Within DFT (r2SCAN), CeHSe (space group I4₁md, No. 109) is found to have a density of 6.35 g/cm³, an energy above competing phases of 19 meV/atom and a cohesive energy of 4.59 eV/atom.
ScTi4P5 (space group R-3m) was studied in r2SCAN+rVV10, where its formation energy equals -1.38 eV/atom.
In₅AlO₄ (space group P2/m, No. 10) was studied in DFT (r2SCAN), where its magnetic moment equals 0.00 μB/atom.
Mn₂CrSbS₆ (space group Cm, No. 8) was studied in r2SCAN+rVV10 (remark: the magnetic order is undecided), where its magnetic moment equals 0.00 μB/atom.
Cs₁₅Au₁₆ (space group Pmm2, No. 25) was studied in DFT (r2SCAN), where its volume equals 41.1 Å³/atom.
Within DFT (r2SCAN), Fe3ReO8 (space group P1) is found to have a density of 3.54 g/cm³, an energy above competing phases of 195 meV/atom and a cohesive energy of 5.18 eV/atom.
Within r2SCAN+U fit to orders, Co3O4 (space group Fd-3m) (transition: Néel) is found to have a mean-field Néel temperature by the fit to orders of 62 K, a Curie-Weiss temperature by the fit to orders of -74 K, a magnon bandwidth by the fit to orders of 16 meV and a magnon speed by the fit to orders of 5.8 km/s. When Co3O4 (Fd-3m) is measured, the Curie-Weiss temperature is -53 K (spinel, fit with temperature-independent susceptibility term).
orthorhombic perovskite SrZrO₃ (space group Pnma, No. 62) was studied in DFT (r2SCAN), where its shear modulus equals 90 GPa and its Young's modulus equals 227 GPa. Experiment gives SrZrO3 (Pnma) a Young's modulus of 169.5 GPa (perovskite, ceramic, pressureless sintered, nanoindentation).
YPdSbO₅ (space group P2₁/c, No. 14) (ISPIN = 1) was studied in DFT (r2SCAN), where its volume equals 12.4 Å³/atom.
CrCoAl₂ (space group P4/mmm, No. 123) was studied in DFT (r2SCAN), where its volume equals 13.0 Å³/atom.
NiPd6Sn (space group Fm-3m) was studied in DFT (PBEsol), where its shear modulus equals 52 GPa and its Young's modulus equals 144 GPa.
Within r2SCAN+rVV10, MgSc₂WTe₆ (space group P2₁/m, No. 11) is found to have a magnetic moment of 0.00 μB/atom.
Within DFT (r2SCAN), Ir₆Ge (space group C2/m, No. 12) is found to have a volume of 14.7 Å³/atom.
LiFeTaS₃ (space group P3m1, No. 156) was studied in r2SCAN+rVV10, where its magnetic moment equals 0.00 μB/atom.
BaZn₂O₃ (space group Immm, No. 71) (ISPIN = 1) was studied in DFT (r2SCAN), where its formation energy equals -2.03 eV/atom.
Bi3ZrIr4O14 (space group R-3m) was studied in DFT (r2SCAN), where its formation energy equals -1.39 eV/atom.
Within DFT (r2SCAN), FeCoP (space group Pnma, No. 62) is found to have a largest atomic moment of 2.15 μB, a magnetisation of 0.78 T, a size of the spin polarisation at Fermi level of 42 % and a lead of parallel spins over the best other order of 33 meV per magnetic atom.
LiBa₂BiO (space group P4/mmm, No. 123) was studied in r2SCAN+rVV10, where its shear modulus equals 29 GPa and its Young's modulus equals 71 GPa.
Within DFT (r2SCAN), Ba2Hf7O16 (space group R-3) is found to have a volume of 12.9 Å³/atom.
Within r2SCAN+rVV10, V₂MnBiPo₂ (space group P3̄m1, No. 164) is found to have a largest atomic moment of 4.29 μB, a magnetisation of 0.32 T, a size of the spin polarisation at Fermi level of 76 % and a lead of parallel spins over the best other order of -57 meV per magnetic atom.
In₅BiSe (space group P2₁/m, No. 11) was studied in r2SCAN+rVV10, where its volume equals 28.4 Å³/atom.
Within DFT (r2SCAN), B₂CO₅ (space group Cmc2₁, No. 36) is found to have a density of 3.22 g/cm³, an energy above competing phases of 216 meV/atom and a cohesive energy of 6.16 eV/atom.
Within DFT (r2SCAN), MgWAg2 (space group Pmma) (no spin) is found to have a formation energy of -0.07 eV/atom.
Within DFT (r2SCAN), CaZr5C3 (space group P3m1) (remark: the magnetic order is undecided) is found to have a largest atomic moment of 0.15 μB, a magnetisation of 0.02 T, a size of the spin polarisation at Fermi level of 28 % and a lead of parallel spins over the best other order of 0.0 meV per magnetic atom.